Calculated properties

a-Be₀.₆Zr₀.₄O₁.₄ on top of 4H-SiC by r2SCAN with hybrid band edges (remark: a learned potential made the glass) -> valence-band offset ΔE_v (barrier for holes from the semiconductor into the insulator) 2.382 eV
PbS (111) (Fm-3m) on a La₂O₂S (0001) (P-3m1) substrate by r2SCAN+rVV10 with HSE06 band edges -> hole barrier from the film into the substrate 1.71 eV
bilayer Ti2PSe2 by r2SCAN+rVV10 -> k_n 67.1 GPa/nm, shear-mode force constant per unit area 20.4 GPa/nm, vertical distance between the layers' facing surface atoms 3.038 angstrom
P4/mmm TiAl(001) on P-1 Nb2Se9(001) by r2SCAN+rVV10 (remark: this method failed a lab check: work of separation) -> interface separation energy 4.11 J/m²
AuPb2 on SiGe(001) by r2SCAN with HSE06 band edges (remark: this method failed its lab check) -> n-SBH 0.81 eV, p-SBH 0.22 eV
R-3m B6As(10-11) on F-43m GaN(110) by r2SCAN+rVV10 with HSE06 band edges -> hole barrier from the film into the substrate 0.27 eV, electron barrier from the substrate into the film 0.66 eV
Cu on diamond(111) by DFT-r2SCAN -> interface energy per unit area 3.97 J/m²
Ge₂As₂Te₅ (0001) (P-3m1) on a ZrO₂ (101) (P4₂/nmc) substrate by r2SCAN+rVV10 -> interface separation energy 0.35 J/m², shortest interfacial contact distance 3.03 angstrom, dipole potential step across the interface -0.23 eV
RbHgF₃ (110) (Pm-3m) on an AgInTe₂ (110) (I-42d) substrate by r2SCAN+rVV10 -> interface separation energy 1.02 J/m², shortest interfacial contact distance 2.06 angstrom, dipole potential step across the interface 0.13 eV
Mg₂NF (001) (I4₁/amd) on a Nd₂O₂Se (0001) (P-3m1) substrate by r2SCAN+rVV10 -> interface separation energy 0.93 J/m², shortest interfacial contact distance 1.97 angstrom, dipole potential step across the interface 0.02 eV
Pm-3m BaSnO3(110) on Pnma GeS(001) by r2SCAN+rVV10 -> interface separation energy 0.66 J/m², shortest interfacial contact distance 1.80 angstrom, dipole potential step across the interface -0.11 eV
VPt₂ contact on CdTe (110) by DFT-r2SCAN -> interface energy per unit area 0.99 J/m²
Rh (111) coating on TaN-terminated Ta₂N (10−11) by r2SCAN+rVV10 (remark: this method failed its lab check) -> work of interfacial separation per unit area 3.80 J/m², metal–substrate work of adhesion W_a (not exceeding 2σ_metal) 3.80 J/m², angle of contact 65 deg
Mo₀.₅W₀.₅S₂/MoSe₂ bilayer by r2SCAN+rVV10 with HSE06 band edges (remark: this method failed a lab check: barrier for holes) -> hole barrier from the bottom layer into the top layer 0.473 eV
Cr₃Si contact on Si (100), with segregated Sn by DFT-r2SCAN -> interface energy per unit area 1.83 J/m²
NbN (10-10) (P-6m2) on a Cu₂ZnSnSe₄ (100) (I-4) substrate by r2SCAN+rVV10 -> shortest interfacial contact distance 3.22 angstrom, dipole potential step across the interface 0.26 eV
Gd₃Si₅ contact on Si (111), with segregated Sb by r2SCAN with HSE06 band edges (remark: this method failed its lab check; 4f levels left out) -> n-SBH 0.04 eV, p-SBH 1.08 eV
P63/mmc Ta3AlC2(0001) on Fm-3m TiC(100) by r2SCAN+rVV10 -> interface separation energy 4.42 J/m², shortest interfacial contact distance 2.23 angstrom, contact potential difference 0.46 eV
HfSi₂ contact on Si (110), with segregated Se by DFT-r2SCAN -> interface energy per unit area 0.95 J/m²
Si₀.₆₅₆₂₅Ge₀.₃₄₃₇₅/Si₀.₄₆₈₇₅Ge₀.₅₃₁₂₅, coherently strained to (001)-oriented Si by HSE06 + SOC -> electron barrier from the first layer into the second layer 0.074 eV, hole barrier from the first layer into the second layer -0.192 eV, computed E_g(first layer) 0.875 eV, computed E_g(second layer) 0.758 eV
Rh (001) coating on Y₂SiO₅ (001) by r2SCAN+rVV10 (remark: this method failed a lab check: a work of adhesion's change between two substrates) -> work of interfacial separation per unit area 1.34 J/m², metal–substrate work of adhesion W_a (not exceeding 2σ_metal) 1.34 J/m², angle of contact 124 deg
Mo3Bi on amorphous Al2O3 by DFT-r2SCAN (remark: a learned potential made the glass; this method failed a lab check: effective work function on HfO₂) -> metal gate effective work function 4.198 eV
CoSn₂ contact on Si (111) by r2SCAN with HSE06 band edges (remark: this method failed its lab check) -> n-SBH 0.64 eV, p-SBH 0.47 eV
LaRh (010) (Cmcm) on a Cu₃Sn (001) (Pmmn) substrate by r2SCAN+rVV10 -> interface separation energy 2.28 J/m², shortest interfacial contact distance 2.68 angstrom, contact potential difference -1.77 eV